With r2SCAN+SOC, we obtain for rhombohedral CsRb2TlCl6 (#146) a ΔE_f of -1.72 eV atom⁻¹.
With SCAN, we obtain for monoclinic Cd6S3Se2Te (#12) a mean density of states in a window of roughly ±0.4 eV centred on E_F of 0.130 states/eV per atom.
Calculations on hexagonal LiSrP (#187) (+2.4% equibiaxial strain in (11-20)) with DFT-r2SCAN (remark: without LO-TO splitting) yield a top zone-centre optical mode of 420 1/cm.
Calculations on Zr4PdAu (I422) with DFT-r2SCAN yield a density of 8.961 g/cm³, a ⟨d_NN⟩ of 2.832 Å, an a-axis lattice constant of 6.752 Å, a lattice constant c of 5.433 Å and a ⟨d⟩ from the Au site to its 10 NNs of 2.855 Å.
With RS-DDH, we obtain for trigonal AuI (#164) a theoretical band-gap energy of 1.33 eV.
With DFT-r2SCAN, we obtain for cubic ZrAgZn2 (#225) a mean density of states in a window of roughly ±0.2 eV centred on E_F of 0.425 states/eV per atom and an average Fermi velocity of 5.438 10⁵ m/s.
Calculations on orthorhombic Ba3Sn2O7 (#65) with r2SCAN+D3(BJ) yield a mean high-frequency relative permittivity of 4.087 and an orientationally averaged refractive index in the long-wavelength limit of 2.022.
With HISS, we obtain for monoclinic LiC2O2 (#12) a lowest zone-center optical phonon frequency (negative if imaginary) of 93.67 1/cm.
With DFT-PBEsol, we obtain for cubic Cu3Cd (#221) a volume per atom of 13.3 Å³/atom.
Calculations on triclinic PtS2Cl6 (#2) (at 6 GPa) with HSE06+D3(BJ) (remark: without LO-TO splitting) yield a top zone-centre optical mode of 538 1/cm.
With GAM, we obtain for tetragonal Pb3SnSeTe3 (#123) a lowest zone-center optical phonon frequency (negative if imaginary) of -74.13 1/cm.
Calculations on cubic In4Ni4Bi3Sb (#215) with PBEsol+DMFT yield a max. long-lived d moment (PM state) of 0.032 μ_B, a highest instantaneous on-site magnetic moment of the d electrons of 0.931 μ_B and a quasiparticle mass enhancement of 1.173.
Calculations on rhombohedral LaRhNiZn (#160) with DFT-PBEsol yield a bulk modulus of 73 GPa.
With DFT-HSE06, we obtain for CuYTe2 (I-42d) (remark: doubtful) a hole effective mass m_h* harmonically averaged over directions of 2.367 m0.
With DD-r2SCANH, we obtain for cinnabar (HgS) (+3% equibiaxial strain in (0001)) a theoretical smallest direct gap of 2.656 eV. Measurements on unstrained HgS (cinnabar (alpha), P3121) find a band gap of 2.1 eV (direct).
With PET-MAD-S 1.6 (machine-learned potential), we obtain for monoclinic AlGa3P2Bi2 (#5) a transverse acoustic velocity v_T in polycrystalline form of 2.441 km/s and a Debye temperature from elastic wave velocities of 274.3 K.
Calculations on trigonal MgZn2S3 (#156) with r2SCAN-L yield a volume per atom of 20.6 Å³/atom.
Calculations on monoclinic K2CaSn2S4 (#12) with DFT-PBEsol yield a ΔE_f of -1.12 eV atom⁻¹.
With DFT-r2SCAN, we obtain for Ca2In2I5Cl (Amm2) a mean high-frequency relative permittivity of 4.429 and an orientationally averaged refractive index in the long-wavelength limit of 2.104.
With DFT (LDA), we obtain for chalcopyrite AgAlS2 (at 1.5 GPa) a theoretical smallest direct gap of 1.818 eV. When AgAlS2 (chalcopyrite, I-42d) at ambient pressure is measured, the band gap is 3.13 eV.
Calculations on CaPt2BP (I4mm) with optB86b-vdW yield a volume per atom of 14.9 Å³/atom.
Calculations on cubic CaTiZnGa (#216) (in the CaScZnGa lattice) with PBEsol+DMFT yield a max. long-lived d moment (PM state) of 1.212 μ_B, a highest instantaneous on-site magnetic moment of the d electrons of 2.014 μ_B and a quasiparticle mass enhancement of 2.114.
Calculations on trigonal NaCaLuF6 (#143) with DFT-PBEsol yield an elastic stiffness c33 of 153.8 GPa, an elastic stiffness c44 of 49.69 GPa, a ν_H of 0.272, a polycrystalline P-wave velocity of 5.226 km/s, a transverse acoustic velocity v_T in polycrystalline form of 2.926 km/s and a Debye temperature from elastic wave velocities of 425.9 K.
Calculations on tetragonal Ge13C (#119) (-2% equibiaxial strain in (001)) with PET-OMAD-S (machine-learned potential) (remark: without LO-TO splitting) yield a top zone-centre optical mode of 501 1/cm.
Calculations on TiCuGe (P4/nmm) with DFT-r2SCAN yield an out-of-plane (c-axis) ρλ product of 11.88 10⁻¹⁶ Ω m².
Calculations on D022 NbAl3 (I4/mmm) (-0.8% biaxial strain in the (110) plane) with DFT-HSE06 yield a volume per atom of 15.5 Å³/atom.
With SOGGA, we obtain for LaYNb4Ru6 (I4/mmm) a mean density of states in a window of roughly ±0.4 eV centred on E_F of 0.739 states/eV per atom and an YNb2Ru3–LaNb2Ru3 mixing energy (P4/mmm endmembers as reference) of 16.47 meV/atom.
With rVV10, we obtain for monoclinic Ti3TaSe6Te2 (#10) (in the Hf3TaSe6Te2 lattice) (remark: without LO-TO splitting) a top zone-centre optical mode of 253 1/cm.
Calculations on hexagonal TiIrAl (#189) with MS-PBEl yield a mean density of states in a window of roughly ±0.2 eV centred on E_F of 0.295 states/eV per atom.
Calculations on CuSi2P3 (Imm2) (-2% biaxial strain in the (100) plane) with DFT-r2SCAN yield an a-axis lattice constant of 3.729 Å, a unit-cell edge length b of 10.80 Å, a lattice constant c of 5.164 Å, a density of 3.396 g/cm³, a ⟨d_NN⟩ of 2.210 Å and a minimum distance from Cu to its nearest neighbors of 2.234 Å.
Calculations on cubic Cs2SrZnBr6 (#225) with DFT-PBEsol yield an arithmetic mean of the Voigt and Reuss shear moduli of 10.46 GPa, a Young's modulus (Voigt–Reuss–Hill average) of 27.59 GPa, an elastic stiffness c11 of 44.13 GPa, an elastic stiffness c12 of 16.00 GPa and an elastic stiffness c44 of 8.57 GPa.
With DFT (LDA), we obtain for tetragonal SrCo2Pb2 (#139) a volume per atom of 21.1 Å³/atom.